Simulation summary

compound & symmetry & system & functional & E$_{vac}$ − E$_{CBM}$ [eV] \\
\hline
Zn2Sn2As3P & C2 & (100) surface, ending in half a plane of As over ZnSn, from the bulk band edges & HSE06 & 4.30 \\
calcium peroxide(1 1 1) surface & C2/c, #15 & top layer O, then Ca, O and O, from the bulk band edges & HSE06 & 0.16 \\
La$_5$Ir$_2$O$_{12}$(1 0 0) surface & C2/m, #12 & top layer 2 La, then 4 O, from the bulk band edges & r2SCAN & 2.03 \\
Sr2Cu2ZnO2S2 & I4/mmm & (001) surface, ending in half a plane of S over 2 Cu, from the bulk band edges & HSE06 & 4.70 \\
GeSi$_3$(1 0 1) surface & P$\bar{4}$m2, #115 & top layer half a plane of Si, then GeSi, from the bulk band edges & r2SCAN & 4.68 \\
HgZn$_2$Se$_3$(3 3 $\bar{1}$) surface & Cc, #9 & top layer HgZn$_2$Se$_2$, then Se, from the bulk band edges & HSE06 & 4.61 \\
double perovskite MoCoBa2O6(1 0 0) surface & - & outermost layer O, subsurface 2 Ba, from the bulk band edges & r2SCAN+U & 1.45 \\
A-site-ordered perovskite Al4Mn3YO12(2 1 1) surface & - & outermost layer O, subsurface YAl (out of YMnAl2), O, O and O, from the bulk band edges & r2SCAN+U & 3.48 \\
Bi$_{14}$MoO$_{24}$(1 $\bar{1}$ 1) surface & P1, #1 & top layer BiO, then Bi$_2$O$_2$, from the bulk band edges & r2SCAN & 2.25 \\
Ba$_3$Y$_2$O$_6$(1 0 1) surface & I4/mmm, #139 & top layer O, then Y, from the bulk band edges & HSE06 & 0.62 \\
K$_3$Os(SO$_2$)(CN)$_4$·H$_2$O(0 1 0) surface & P$\bar{1}$, #2 & top layer H, then OH (out of ONH), N (out of ONH) and KC, from the bulk band edges & HSE06 & 2.53 \\
Mg$_2$HgTe$_3$(0 1 0) surface & Cc, #9 & top layer MgHgTe$_2$, then Mg$_2$Te$_2$, from the bulk band edges & HSE06 & 4.01 \\
Cu$_2$BeGeTe$_4$(0 0 1) surface & I$\bar{4}$, #82 & top layer half a plane of CuGe, then 2 Te, from the bulk band edges & HSE06 & 4.12 \\
Ba$_3$Al$_2$As$_4$(0 1 1) surface & Pnma, #62 & top layer Ba, then As, from the bulk band edges & HSE06 & 1.32 \\
Ag$_3$InAl$_2$Se$_6$(1 0 3) surface & I$\bar{4}$, #82 & top layer 3 Se, then In$_2$Al, from the bulk band edges & HSE06 & 4.48 \\
La$_3$Ga$_5$SnO$_{14}$(10$\bar{1}$0) surface & P321, #150 & top layer Ga, then O, from the bulk band edges & r2SCAN & 3.87 \\
CdZnGe$_2$As$_4$(1 1 0) surface & I$\bar{4}$, #82 & top layer CdGeAs$_2$, then As, from the bulk band edges & r2SCAN & 4.68 \\
Y$_3$TaO$_7$(0 1 1) surface & Cmcm, #63 & top layer O, then 2 O, from the bulk band edges & HSE06 & 1.87 \\
ferric selenite(10$\bar{1}$1) surface & P6$_3$/m, #176 & top layer O, then Se, from the bulk band edges & HSE06 & 4.08 \\
CaY$_2$Se$_2$S$_2$(0 0 1) surface & P2/m, #10 & top layer half a plane of Ca, then Se, from the bulk band edges & HSE06 & 1.64 \\
wadsleyite (Mg2SiO4) & Imma & (010) surface, ending in half a plane of Mg over O, from the bulk band edges & r2SCAN & 0.29 \\
2H-tungsten ditelluride(0001) surface & P6$_3$/mmc, #194 & top layer Te, then W, from the bulk band edges & r2SCAN+rVV10 & 3.82 \\
zircon-type ZrSiO$_4$(1 1 0) surface & - & top layer 2 O, then ZrSi, from the bulk band edges & r2SCAN & 3.19 \\
MgHg$_4$S$_5$(0 0 1) surface & I$\bar{4}$m2, #119 & top layer half a plane of Hg, then S, Hg, S, Hg, S and Mg, from the bulk band edges & HSE06 & 5.01 \\